{"formula": "MoSe2", "case": "two-dimensional crystal", "xc": "DFT-PBEsol", "ionization energy [eV]": 5.4}
{"formula": "Sn3GeO4", "case": "sheet", "xc": "DFT-PBE", "ionization energy [eV]": 5.4}
{"formula": "InGaTe2", "case": "two-dimensional crystal", "xc": "DFT-PBE", "remark": "doubtful", "ionization energy [eV]": 5.3}
{"formula": "GaS", "case": "two-dimensional crystal", "xc": "DFT-PBEsol", "ionization energy [eV]": 6.3}
{"formula": "Bi3Sb3SeS2Te6", "case": "sheet, +1.6% biaxial strain in its plane", "xc": "DFT-PBEsol", "remark": "doubtful", "ionization energy [eV]": 5.1}
{"formula": "PtS2", "case": "two-dimensional crystal", "xc": "DFT-PBEsol", "ionization energy [eV]": 6.3}
{"formula": "HfSnS4", "case": "two-dimensional crystal", "xc": "DFT-PBEsol", "ionization energy [eV]": 6.5}
{"formula": "AsI3", "case": "two-dimensional crystal, in-plane strain: +2%, biaxial", "xc": "DFT-r2SCAN", "ionization energy [eV]": 6.6}
{"formula": "Sn3V2O8", "case": "two-dimensional crystal, in-plane strain: +2.4%, biaxial", "xc": "HSEsol", "ionization energy [eV]": 6.3}
{"formula": "CaCl2", "case": "two-dimensional crystal, uniaxially strained in-plane by +3%, normal to a shortest lattice vector, remaining dimensions unchanged", "xc": "DFT (LDA)", "ionization energy [eV]": 8.2}
{"formula": "WMoTe4", "case": "two-dimensional crystal", "xc": "DFT-HSE06", "ionization energy [eV]": 5.1}
{"formula": "WSSe", "case": "sheet, +1% uniaxial strain along a shortest lattice vector", "xc": "DFT-r2SCAN", "ionization energy [eV]": 5.6}
{"formula": "GeBiInTe4", "case": "sheet, -1% biaxial strain in its plane", "xc": "PBE0", "remark": "doubtful", "ionization energy [eV]": 5.5}
{"formula": "ZrSnN2Cl2", "case": "two-dimensional crystal, in-plane strain: -1%, biaxial", "xc": "DFT-PBEsol", "ionization energy [eV]": 7.0}
{"formula": "WMoS3Se", "case": "two-dimensional crystal", "xc": "DFT-HSE06", "remark": "doubtful", "ionization energy [eV]": 5.8}
{"formula": "Mo2SSe3", "case": "two-dimensional crystal, +3% uniaxial strain along the shortest lattice vector, other dimensions fixed", "xc": "DFT-PBE", "remark": "doubtful", "ionization energy [eV]": 5.3}
{"formula": "HfPtS2Te2", "case": "two-dimensional crystal, uniaxial ΔL/L_0 = +3% along the in-plane direction orthogonal to a shortest lattice vector", "xc": "DFT-PBEsol", "remark": "doubtful", "ionization energy [eV]": 3.9}
{"formula": "BiSbSe3", "case": "two-dimensional crystal, uniaxially strained by -2% along a shortest lattice vector", "xc": "DFT-PBE", "ionization energy [eV]": 5.6}
{"formula": "PbBr2", "case": "two-dimensional crystal, in-plane strain: +1.2%, biaxial", "xc": "MS2", "ionization energy [eV]": 7.1}
{"formula": "SnGeSe4", "case": "two-dimensional crystal, in-plane strain: +1.2%, biaxial", "xc": "SCAN", "ionization energy [eV]": 6.1}
{"formula": "Ge2SeTe", "case": "sheet", "xc": "HSE06@PBE", "ionization energy [eV]": 4.3}
{"formula": "InTe", "case": "two-dimensional crystal", "xc": "SCAN", "ionization energy [eV]": 5.6}
{"formula": "SnSSe", "case": "two-dimensional crystal", "xc": "HSE03", "remark": "doubtful", "ionization energy [eV]": 6.4}
{"formula": "Ga2SeS", "case": "sheet", "xc": "PBEsol+D3(BJ)", "remark": "doubtful", "ionization energy [eV]": 5.8}